Computed values

AM05 predicts that CaBi2SnO6 [R3] has a ⟨ε∞⟩ of 5.376, a long-wavelength index of refraction (isotropic average) of 2.319 and a birefringence (ne − no) of -0.077.
LDA gives YGa2AlN4 [I-4] (remark: doubtful: it includes the strain energy of another functional's geometry) an E_f of -1.10 eV/atom.